DFT results

RuAl in #221, free-standing 0.63 nm thick (110) film, slab of 3 atomic layers, ordered H adlayer (7.9 atoms/nm²) on the top surface by PBEsol on rescaled r²SCAN geometries (remark: this method missed its lab check on elements' work functions) -> average work function of the top and bottom surfaces 4.87 eV
Si(110) surface with each topmost Si atom bonded to one H atom, etch step (*Si)(*SiH)2SiH + HF(g) → (*Si)(*SiH)SiHF + *SiH2 (HF breaking the Si-Si chain bond), computational cell spanning 1.25 nm² in the surface plane by transition-state theory on RPBE//r²SCAN+rVV10 (remark: r2SCAN+rVV10 missed its lab check on barriers) -> log₁₀[r(1 Torr, 25 °C)/s⁻¹] for reaction from the gas phase (r per free site) -28.5, log₁₀[r(1 Torr, 250 °C)/s⁻¹] for reaction from the gas phase (r per free site) -14.8, log₁₀[r(1 Torr, 600 °C)/s⁻¹] for reaction from the gas phase (r per free site) -7.4
Mo₃Si in #223, free-standing 0.46 nm thick (111) film, 7-atomic-layer slab, Si termination on both surfaces, 300 K, current ∥ [10-1], atomic-sphere projection by r²SCAN -> ballistic conductance projected onto layer 1 from the top (Si), normalised to the total 0.9 %, ballistic conductance projected onto layer 2 from the top (Mo), normalised to the total 34.4 %, ballistic conductance projected onto layer 3 from the top (Si), normalised to the total 1.1 %, ballistic conductance projected onto layer 4 from the top (Mo), normalised to the total 24.0 %, ballistic conductance projected onto layer 5 from the top (Si), normalised to the total 0.9 %, ballistic conductance projected onto layer 6 from the top (Mo), normalised to the total 37.6 %
gaseous WF6(PMe3), name: hexafluoro(trimethylphosphine)tungsten by PBE0-D3(BJ)//ωB97X-D3(BJ) (remark: not checked against measurements) -> VIE 10.14 eV, adiabatic ionisation potential (AIP) for forming the cation as weakly bound fragments 7.33 eV, vertical electron affinity 1.34 eV, adiabatic electron affinity (optimised anion fragmented but still loosely held together) 2.60 eV, VDE of the anionic complex of weakly interacting fragments 3.76 eV